DFT results

SevenNet-0 (machine-learned potential) gives Fe7Pd in Im-3m a lowest Γ-point phonon frequency excluding acoustic modes (imaginary reported as negative) of -55.89 cm-1. HSE06 hybrid DFT gives SrSe2 in I4/mmm (remark: doubtful: it includes the strain energy of another functional's geometry) an E_f of -1.4 eV per atom. BLYP+D3 gives MgCdSSe in Pmm2 (+1.6% biaxial strain in the (010) plane, other dimensions held) a calculated minimum vertical band gap of 1.750 eV. DFT (PBEsol) gives Pd2AgZn in Fm-3m an intrinsic resistivity at 300 K of 3 micro-ohm cm. rMS-RPBEl predicts that α-Sr2VO4 in I4/mmm (+2% biaxial strain in the (001) plane) has a net magnetic moment μ of 0.1 μB/atom. DFT-LDA predicts that SnSi2Ge3 in P3m1 has a cell volume per atom of 23 Å³/atom. DFT (PBEsol) gives SrCuInS3 in Cmcm a θD from the mean sound velocity of 244.2 K. PET-OMat-S+D3(BJ) (machine-learned potential) gives BAlAs2 in Pmm2 (+1.5% biaxial strain in the (001) plane) a cell volume per atom of 18 Å³/atom. PBEsol+SOC predicts that ScMnAsO in P4/nmm (+1% biaxial strain in the (001) plane, other dimensions held) has a net magnetic moment μ of 0.5 μB/atom. DFT-LDA gives ZnCuSnSiAs4 in I-4 a cell volume per atom of 22 Å³/atom. r2SCAN meta-GGA predicts that NbSn2 in I4/mmm has an E_f of -0.1 eV per atom. HSE06 hybrid DFT gives ScYN2 in Pmmn (on the lattice of ScInN2) a calculated bandgap energy of 0.8 eV. PBEsol+D3(BJ) predicts that LiLa2CuO2Se2 in P-4m2 has a θD from the mean sound velocity of 360.9 K. DFT (PBEsol) predicts that ZnCdHg2SeS2Te in Pm has an E_f of -0.4 eV per atom. MEAM (force field) gives MnCo in Pmma (-0.5% biaxial strain in the (001) plane) an E_strain of 0.437 meV per atom and an avg. in-plane stress (+ = tension) of -1.227 GPa. LAK gives MgGeAs2 in I-42d a cell volume per atom of 26 Å³/atom. DFT (PBEsol) gives Cs2NaGaBr6 in Fm-3m an E_f of -1.5 eV per atom. r²SCAN+D3(BJ) gives Pt3SSe2Te3 in P3m1 (+3% uniaxial strain along [1-100]) a mean transverse normal strain of -1.537 %. r2SCAN meta-GGA gives TiTa2Nb3 in P4/mmm (+3% uniaxial strain along [110]) (remark: without LO-TO splitting) a maximum zone-center phonon frequency (no LO-TO splitting) of 214 cm-1. DFT (PBEsol) gives SrMgIrGa in R3m a bulk elastic modulus of 53 GPa. r2SCAN meta-GGA gives Ru2Mo3N5 in P-6m2 an average DOS within approximately ±0.2 eV of the Fermi level of 0.606 states/eV per atom. r2SCAN meta-GGA gives Sc3RuLi2 in P4/mmm a cell parameter a of 3.210 angstrom, a lattice parameter c of 12.11 angstrom, a ρ_calc of 3.323 g/cc, an average nearest-neighbor distance of 2.948 angstrom and a mean Li–neighbor distance (14 nearest neighbors) of 3.340 angstrom. TM predicts that ScAlN2 in Pmc21 (+0.75% uniaxial strain along [010]) has a cell volume per atom of 12 Å³/atom. DFT (PBEsol) gives CaZr2TeO8 in Cmmm (+3% biaxial strain in the (001) plane, other dimensions held) a lowest Γ-point phonon frequency excluding acoustic modes (imaginary reported as negative) of 87.63 cm-1.